Simulation summary

Crystal & System & Functional & Remark & Thermochemical threshold Eth(0 K) [eV] \\
\hline
the gas-phase ion-pair formation e⁻ + Rh(CO)(PF3) → Rh(PF3)⁻ + CO⁺ + e⁻ & - & CCSD(T)//ωB97X-D3(BJ) & not checked against measurements; some of this molecule's thresholds have a large triples correction & 13.92 \\
the gas-phase ion-pair formation e⁻ + Co(O)H → CoH⁺ + O⁻ + e⁻ & - & ωB97M-V//ωB97X-D3(BJ) & not checked against measurements; unsure, as CCSD(T) disagrees & 10.25 \\
dissociative (e,2e) reaction of gas-phase WF5Cl leading to neutral WF4Cl and the F⁺ ion & - & B2GP-PLYP-D3(BJ)//ωB97X-D3(BJ) & not checked against measurements & 22.07 \\
gas-phase negative ion formation via e⁻ + SnH3Cl → SnH3⁻ + Cl & - & CCSD(T)//ωB97X-D3(BJ) & not checked against measurements & 2.05 \\
the gas-phase dissociative electron attachment e⁻ + InCl(NH2)2 → In(NH2)2⁻ + Cl & - & PBE0-D3(BJ)//ωB97X-D3(BJ) & not checked against measurements & 2.29 \\
dissociation of an isolated YI2(OH) molecule into YI(OH) and I⁻ upon capture of a free electron & - & CCSD(T)//ωB97X-D3(BJ) & not checked against measurements & 0.94 \\
BCl(AsH3)⁺ formation from gas-phase BCl2(AsH3) (e⁻ + BCl2(AsH3) → BCl(AsH3)⁺ + Cl + 2e⁻) & - & CCSD(T)//ωB97X-D3(BJ) & not checked against measurements & 11.07 \\
the gas-phase dissociative ionization e⁻ + NbCl5(OH2) → NbCl4(OH2) + Cl⁺ + 2 e⁻ & - & B2GP-PLYP-D3(BJ)//ωB97X-D3(BJ) & not checked against measurements & 15.89 \\
LaH(OH)⁺ formation from gas-phase LaH2(OH) (e⁻ + LaH2(OH) → LaH(OH)⁺ + H + 2e⁻) & - & ωB97M-V//ωB97X-D3(BJ) & not checked against measurements & 8.13 \\
gas-phase dissociative ionization e⁻ + InMeF2 → InF2 + CH3⁺ + 2 e⁻ & - & r2SCAN-D4//ωB97X-D3(BJ) & not checked against measurements & 12.59 \\
gas-phase dissociative electron attachment e⁻ + Cu(nacnac)(PH3) → Cu(PH3) + nacnac⁻ & nacnac: N,N'-dimethyl-2,4-pentanediiminato & r2SCAN-D4//ωB97X-D3(BJ) & not checked against measurements & 2.60 \\
electron-induced cleavage of a free W(CF3)Cl5 molecule into neutral WCl5, the CF3⁺ fragment ion and 2 outgoing electrons & - & ωB97M-V//ωB97X-D3(BJ) & not checked against measurements & 9.72 \\